First-principles data

When the (010) surface of Zr3Ru (Cmcm) is calculated with DFT (r2SCAN), the E_vac − EF is 4.0 eV.

We ran DFT (r2SCAN) on a (210) slab of hafnium tantalum nitride (HfTaN) (P4/nmm) and found that its E_vac − EF is 3.5 eV.

We ran DFT (r2SCAN) on a (011) slab of Li3Ir intermetallic (Pnma) and found that its E_vac − EF is 2.6 eV.

We ran DFT (PBEsol) on a (10-11) slab of Mg5Rh2 intermetallic (P6_3/mmc) and found that its E_vac − EF is 3.5 eV.

We ran DFT (r2SCAN) on the (132) surface of Mn5Co6Al (Cmmm) and found that its E_vac − EF is 4.5 eV.

When a (102) slab of famatinite-type Cu3AsSe4 is calculated with DFT (r2SCAN), the E_vac − EF is 5.4 eV.

We ran r2SCAN+rVV10 on a (103) slab of La3Sb2S (Fddd) and found that its E_vac − EF is 3.2 eV.

When a (01-18) slab of tantalum niobium carbide (TaNb2C2) (R-3m) is calculated with DFT (r2SCAN), the E_vac − EF is 3.6 eV.

We ran DFT (PBEsol) on the (310) surface of Sc5Se4S (I4/m) and found that its E_vac − EF is 3.2 eV.

We ran DFT (r2SCAN) on a (110) slab of ScRu2Al intermetallic (Fm-3m) and found that its E_vac − EF is 4.4 eV.

We ran DFT (r2SCAN) on a (101) slab of tantalum niobium carbide (Ta2Nb2C3) (C2/m) and found that its E_vac − EF is 3.8 eV.

When the (211) surface of Y3C5 (P4/mmm) is calculated with DFT (r2SCAN), the E_vac − EF is 2.9 eV.